CuAu₃In₈ (space group #89) was studied in r²SCAN+SOC (remark: doubtful: it includes the strain energy of another functional's geometry), where its energy of mixing from AuIn2 and CuIn2 in the I4/mcm structure equals -4.924 meV/atom.